At the rev-vdW-DF2 level, a single Fe adatom on a free monolayer of MoS2, with one top S in 16 missing (unreacted with the surface) (remark: the same calculation in r2SCAN+rVV10 missed its lab check) shows a binding energy relative to the free atom (positive = bound) of 3.75 eV.

At the RPBE level, a single In adatom on bare RuAl(110) (unreacted with the surface) (remark: the same calculation in r2SCAN+rVV10 missed its lab check) shows a binding energy relative to the free atom (positive = bound) of 2.70 eV.

According to HSE06+D3(BJ)//r2SCAN+rVV10, a single Mg adatom on hydroxylated α-Al2O3(0001), with 15.3 bridging OH per nm² (unreacted with the surface) (remark: the same calculation in r2SCAN+rVV10 missed its lab check) has a binding energy relative to the free atom (positive = bound) of 0.58 eV.

According to r2SCAN+rVV10, one Fe adatom on a bare (010)-oriented NiSi surface (Pnma cell with its shortest axis along b) (not restricted to non-reactive adsorption) (remark: this method missed its lab check; it reacts with the surface, and a lower structure may well be missing; the thin slab distorts; the surface is metastable, as it has a lower form) has a binding energy relative to the free atom (positive = bound) of 4.73 eV.

According to PBEsol, an adsorbed Nb monomer on ML 1T-PtSe2 (not restricted to non-reactive adsorption) (remark: the same calculation in r2SCAN+rVV10 missed its lab check; an atom lies within the surface; includes a reaction with the surface; the program warned about an electronic state) has a binding energy relative to the free atom (positive = bound) of 6.67 eV.

At the rev-vdW-DF2 level, one adsorbed Sb atom on the bare (110) surface of InP (unreacted with the surface) (remark: the same calculation in r2SCAN+rVV10 missed its lab check) shows a binding energy relative to the free atom (positive = bound) of 2.18 eV.

According to r2SCAN+rVV10, one adsorbed Re atom on the bare (10-10) surface of GaN (unreacted with the surface) (remark: this method missed its lab check; rests on an intact structure that is metastable against reacting with the surface) has a binding energy relative to the free atom (positive = bound) of 3.26 eV.

According to PBEsol, an adsorbed Sb monomer on ML 1T-HfS2 (unreacted with the surface) (remark: the same calculation in r2SCAN+rVV10 missed its lab check) has a binding energy relative to the free atom (positive = bound) of 1.01 eV.

At the HSE06+D3(BJ)//r2SCAN+rVV10 level, an adsorbed Fe monomer on ML 1T-SnS2 (not restricted to non-reactive adsorption) (remark: the same calculation in r2SCAN+rVV10 missed its lab check; it reacts with the surface, and a lower structure may well be missing) shows a binding energy relative to the free atom (positive = bound) of 2.87 eV.

According to r2SCAN+rVV10, a Mg adatom on Mo(110) (unreacted with the surface) (remark: this method missed its lab check) has a binding energy relative to the free atom (positive = bound) of 2.31 eV.

At the r2SCAN+rVV10 level, one adsorbed Sn atom on the bare (110) surface of RuO2 (unreacted with the surface) (remark: this method missed its lab check; the slab's magnetism may be an artefact) shows a binding energy relative to the free atom (positive = bound) of 4.24 eV.

At the rev-vdW-DF2 level, an isolated Rh adatom on clean m-ZrO2(-111) (unreacted with the surface) (remark: the same calculation in r2SCAN+rVV10 missed its lab check; rests on an intact structure that is metastable against reacting with the surface) shows a binding energy relative to the free atom (positive = bound) of 2.93 eV.

At the r2SCAN+rVV10 level, an individual Zn adatom on the bare Ta-terminated (0001) face of θ-phase TaN (unreacted with the surface) (remark: this method missed its lab check; the program warned about an electronic state; the slab's magnetism may be an artefact) shows a binding energy relative to the free atom (positive = bound) of 2.26 eV.

At the HSE06+D3(BJ)//r2SCAN+rVV10 level, a single Ta adatom on α-cristobalite SiO2(101) with 2.4 OSiMe3 and 2.4 OH per nm² (unreacted with the surface) (remark: the same calculation in r2SCAN+rVV10 missed its lab check; an atom lies within the surface; rests on an intact structure that is metastable against reacting with the surface) shows a binding energy relative to the free atom (positive = bound) of 0.86 eV.

According to PBEsol, a single Sn adatom on bare wurtzite ZnO(10-10) (unreacted with the surface) (remark: the same calculation in r2SCAN+rVV10 missed its lab check; rests on an intact structure that is metastable against reacting with the surface; the program warned about an electronic state) has a binding energy relative to the free atom (positive = bound) of 2.54 eV.

According to HSE06+D3(BJ)//r2SCAN+rVV10, a single Ni adatom on bare rutile TiO2(110) (unreacted with the surface) (remark: the same calculation in r2SCAN+rVV10 missed its lab check; the program warned about an electronic state; depends on the slab's thickness) has a binding energy relative to the free atom (positive = bound) of 2.06 eV.

At the PBEsol level, In adatom/4H-SiC(0001):H (one H on each outermost Si) (unreacted with the surface) (remark: the same calculation in r2SCAN+rVV10 missed its lab check) shows a binding energy relative to the free atom (positive = bound) of 0.49 eV.

At the r2SCAN+rVV10 level, a Ta adatom on Rh(111) (unreacted with the surface) (remark: this method missed its lab check; the slab's magnetism may be an artefact) shows a binding energy relative to the free atom (positive = bound) of 8.09 eV.

At the RPBE level, an isolated Mg adatom on H-covered Ru(0001) (1 ML H, fcc sites) (unreacted with the surface) (remark: the same calculation in r2SCAN+rVV10 missed its lab check) shows a binding energy relative to the free atom (positive = bound) of 0.89 eV.

At the r2SCAN+rVV10 level, an isolated Zn atom on W(110) with a (2×1) O superstructure (1/2 ML, triply coordinated hollow sites) (unreacted with the surface) (remark: this method missed its lab check) shows a binding energy relative to the free atom (positive = bound) of 1.13 eV.

According to r2SCAN+rVV10, a single Ni adatom supported on a MoTe2 monolayer sheet (unreacted with the surface) (remark: this method missed its lab check; an atom lies within the surface) has a binding energy relative to the free atom (positive = bound) of 3.94 eV.

According to RPBE, a Ti adatom on Ag(111) (unreacted with the surface) (remark: the same calculation in r2SCAN+rVV10 missed its lab check) has a binding energy relative to the free atom (positive = bound) of 2.15 eV.

According to r2SCAN+rVV10, one adsorbed Pd atom on the bare (100) surface of ZrN (unreacted with the surface) (remark: this method missed its lab check) has a binding energy relative to the free atom (positive = bound) of 3.47 eV.

According to HSE06+D3(BJ)//r2SCAN+rVV10, a single Ti adatom on hydroxylated monoclinic HfO2(-111), with 2.3 terminal OH and 2.3 bridging OH per nm² (not restricted to non-reactive adsorption) (remark: the same calculation in r2SCAN+rVV10 missed its lab check; may include a change of the surface itself; it reacts with the surface, and a lower structure may well be missing) has a binding energy relative to the free atom (positive = bound) of 2.35 eV.